Calculated properties

amorphous Si3N4 with 4.3 NH2 and 4.3 NH per nm², reaction N-H* + MoCl5 → N-MoCl4* + HCl at a full inhibitor layer of methanesulfonic acid (bound by MeSO3H + NH2* → CH3SO3* + NH3; 3.4 per nm²), less one molecule per cell,, 1.16 nm² cell, gas at 10 Pa
functional: transition-state theory on rev-vdW-DF2//r²SCAN+rVV10
remark: not checked against measurements; its edge-sharing tetrahedra may be unusually reactive; one patch of a glass that a learned potential made; the slab has a lower form; with estimated vibrations
log10 of the net rate per site in s⁻¹, ignoring competing reactions (250 °C): -2.4
log10 of the net rate per site in s⁻¹, ignoring competing reactions (400 °C): -1.5
log10 of the net rate per site in s⁻¹, ignoring competing reactions (550 °C): -1.0

a-SiO2 with an OH site density of 4.1 sites/nm², reaction [CH3O3S]* + Mo(CO)6 → [CH3O3S]Mo(CO)5* + CO at a full inhibitor layer of methanesulfonic acid (bound by MeSO3H + OH* → CH3SO3* + H2O; 3.4 per nm²), less one molecule per cell,, 1.45 nm² slab cell, gas phase at 10 Pa
functional: transition-state theory on ωB97M-V//r²SCAN+rVV10
remark: not checked against measurements; one patch of a glass that a learned potential made; the slab has a lower form; with estimated vibrations
log10 of the net rate per site in s⁻¹, ignoring competing reactions (150 °C): -7.5
log10 of the net rate per site in s⁻¹, ignoring competing reactions (250 °C): -6.0
log10 of the net rate per site in s⁻¹, ignoring competing reactions (350 °C): -4.9

clean Mo(110) surface, reaction MoO2Br2 → MoO2Br* + Br* at a full inhibitor layer of acetylacetone (enol) (bound by Hacac → C5H7O2* + ½ H2; 3.3 per nm²), 1.54 nm² slab cell, gas phase at 10 Pa
functional: transition-state theory on rev-vdW-DF2//r²SCAN+rVV10
remark: not checked against measurements; from a constrained structure, not a true saddle; the adsorbed precursor is ionized, so this holds only at about one per cell; the inhibitors move aside, over an unknown barrier; the top may be a constrained point on the way into the layer; with estimated vibrations
log10 of the net rate per site in s⁻¹, ignoring competing reactions (250 °C): -17.4
log10 of the net rate per site in s⁻¹, ignoring competing reactions (400 °C): -13.8
log10 of the net rate per site in s⁻¹, ignoring competing reactions (550 °C): -11.4

bare a-Al2O3, reaction aniline → NHPh* + H* (by N-H scission), 1.11 nm² slab cell, gas phase at 10 Pa
functional: transition-state theory on HSE06-D3(BJ)//r²SCAN+rVV10
remark: r2SCAN+rVV10 missed its lab check on sticking probabilities; one patch of a glass that a learned potential made; the product can fall back, so it assumes a further step that takes 1 s
log10 of the net rate per site in s⁻¹, ignoring competing reactions (150 °C): 1.0
log10 of the net rate per site in s⁻¹, ignoring competing reactions (250 °C): 0.9
log10 of the net rate per site in s⁻¹, ignoring competing reactions (350 °C): 0.7
log10 of the net rate per site in s⁻¹, ignoring competing reactions (450 °C): -0.8

clean Cu(111) surface, reaction MoCp2H2 → MoH2(C5H5)* + C5H5* (MoCp2H2 = bis(cyclopentadienyl)dihydridomolybdenum), 0.88 nm² slab cell, gas phase at 10 Pa
functional: transition-state theory on r²SCAN+rVV10
remark: this method missed its lab check on sticking probabilities; a higher saddle may lie on the way; the product can fall back, so it assumes a further step that takes 1 s; the saddle covers only part of the step; with estimated vibrations
log10 of the net rate per site in s⁻¹, ignoring competing reactions (150 °C): -1.5
log10 of the net rate per site in s⁻¹, ignoring competing reactions (250 °C): -1.4
log10 of the net rate per site in s⁻¹, ignoring competing reactions (350 °C): -2.9
log10 of the net rate per site in s⁻¹, ignoring competing reactions (450 °C): -4.3

a-HfO2 with an OH site density of 6.7 sites/nm², reaction O-H* + Hf(OtBu)4 → O-Hf(OtBu)3* + tBuOH (Hf(OtBu)4 = tetrakis(tert-butoxo)hafnium) at a full inhibitor layer of bis(dimethylamino)dimethylsilane (bound by SiMe2(NMe2)2 + H* → SiC4H12N* + C2H7N; 1.7 per nm²), less one molecule per cell,, 1.19 nm² slab cell, gas phase at 10 Pa
functional: transition-state theory on r²SCAN+rVV10
remark: not checked against measurements; crowded by its periodic images; one patch of a glass that a learned potential made; with estimated vibrations
log10 of the net rate per site in s⁻¹, ignoring competing reactions (150 °C): 4.0
log10 of the net rate per site in s⁻¹, ignoring competing reactions (250 °C): 2.9
log10 of the net rate per site in s⁻¹, ignoring competing reactions (350 °C): 1.2

clean Ru(0001) surface, reaction Ru(tmm)(CO)3 → C7H5O3Ru* + H* (by C-H scission; Ru(tmm)(CO)3 = tricarbonyl(trimethylenemethane)ruthenium) at a full inhibitor layer of acetic acid (bound by AcOH → C2H3O2* + ½ H2; 7.6 per nm²), less one molecule per cell,, 1.57 nm² slab cell, gas phase at 10 Pa
functional: transition-state theory on rev-vdW-DF2//r²SCAN+rVV10
remark: not checked against measurements; assumes that the H is carried off; with estimated vibrations
log10 of the net rate per site in s⁻¹, ignoring competing reactions (150 °C): -22.3
log10 of the net rate per site in s⁻¹, ignoring competing reactions (250 °C): -18.3
log10 of the net rate per site in s⁻¹, ignoring competing reactions (350 °C): -15.5

bare W(110), reaction [C2H3O2]* + MoOCl4 → Cl* + [C2H3O2]MoOCl3* at a full inhibitor layer of acetic acid (bound by AcOH → C2H3O2* + ½ H2; 7.4 per nm²), 1.48 nm² cell, gas at 10 Pa
functional: transition-state theory on r²SCAN+rVV10
remark: not checked against measurements; each molecule is taken to wait as the bound ion; from a constrained structure, not a true saddle; its electronic state is in doubt; the adsorbed precursor is ionized, so this holds only at about one per cell; the final products' energy is unknown; with estimated vibrations
log10 of the net rate per site in s⁻¹, ignoring competing reactions (250 °C): -28.7
log10 of the net rate per site in s⁻¹, ignoring competing reactions (400 °C): -19.7
log10 of the net rate per site in s⁻¹, ignoring competing reactions (550 °C): -14.1

pristine TiN(100), reaction MoO2Cl2 → MoO2Cl* + Cl* at a full inhibitor layer of benzotriazole (bound by benzotriazole → C6H4N3* + ½ H2; 5.0 per nm²), 1.78 nm² slab cell, gas phase at 10 Pa
functional: transition-state theory on rev-vdW-DF2//r²SCAN+rVV10
remark: not checked against measurements; its electronic state is in doubt; the product can fall back, so it assumes a further step that takes 1 s; with estimated vibrations
log10 of the net rate per site in s⁻¹, ignoring competing reactions (250 °C): -27.8
log10 of the net rate per site in s⁻¹, ignoring competing reactions (400 °C): -22.2
log10 of the net rate per site in s⁻¹, ignoring competing reactions (550 °C): -20.2